{"compound": "V6AlSn", "space_group": "Pm-3", "system": "In substituting for Al, 1 in 4", "method": "HSE06", "energy of substitution [eV]": 0.43}
{"compound": "cubic rubidium hexaiodopalladate(IV)", "system": "K-on-Rb substitution, 1 in 8", "method": "TM", "remark": "doubtful: it includes the strain energy of another functional's geometry", "energy of substitution [eV]": 0.23}
{"compound": "ordered Ge0.75Si0.25", "space_group": "#156", "system": "Bi-on-Si substitution (site 1 of 4), 1 in 12", "method": "LDA", "remark": "doubtful: it includes the strain energy of another functional's geometry", "energy of substitution [eV]": 1.13}
{"compound": "MgMn2Pd5", "space_group": "#12", "system": "Cd-on-Pd substitution (next to 2 Mg, 4 Mn and 6 Pd), 1 in 20", "method": "HSE06", "remark": "doubtful: it includes the strain energy of another functional's geometry", "energy of substitution [eV]": 0.77}
{"compound": "CdHgTe2", "space_group": "P3m1", "system": "Cu substituting for Cd (site 3 of 3), 1 in 9", "method": "vdW-DF2", "remark": "doubtful: it includes the strain energy of another functional's geometry", "energy of substitution [eV]": 1.42}
{"compound": "CsCl-type TiRu", "system": "As-on-Ti substitution, 1 in 16", "method": "rev-vdW-DF2", "remark": "doubtful: it includes the strain energy of another functional's geometry", "energy of substitution [eV]": 0.91}
{"compound": "CdHg2Zn5S8", "space_group": "P3m1", "system": "Cl substituting for S (site 5 of 8), 1 in 24", "method": "r²SCAN+D3(BJ)-ATM", "energy of substitution [eV]": 1.03}
{"compound": "LaRh6Sn4", "space_group": "#187", "system": "Sb-on-Sn substitution (9-fold site), 1 in 12", "method": "PBEsol", "energy of substitution [eV]": -0.36}
{"compound": "pyrochlore Y2V2O7", "system": "Bi-on-Y substitution, 1 in 8", "method": "r²SCAN", "energy of substitution [eV]": 7.02}
{"compound": "Cu2InMnSe4", "space_group": "#121", "system": "Ti-on-Mn substitution, 1 in 4", "method": "PBEsol", "energy of substitution [eV]": -1.55}
{"compound": "FeGa3", "space_group": "P42/mnm", "system": "Mn substituting for Ga (3-fold site), 1 in 24", "method": "LDA", "remark": "doubtful: it includes the strain energy of another functional's geometry", "energy of substitution [eV]": 2.37}
{"compound": "Li2O", "space_group": "Fm-3m", "system": "Al substituting for Li, 1 in 32", "method": "r²SCAN+rVV10", "energy of substitution [eV]": 5.64}